First-principles data

crystal & space group & theory & reflectance dip wavelength [nm] & R_min at the reflectivity dip [%] \\
\hline
Y4SbTeSe2 & P2/m & r2SCAN+rVV10 & 500 & 23 \\